Computed values

rev-vdW-DF2 predicts that PH₃ on Si-terminated RhSi(011) (MnP prototype, axes b < a < c) has a zero-point energy change on adsorption of 0.1 eV, a net Bader charge on the adsorbate of 0.16 e, a work function change on adsorption (one adsorbate per 1.58 nm²) of -0.30 eV and a highest harmonic wavenumber of the adsorbate of 2339 cm-1.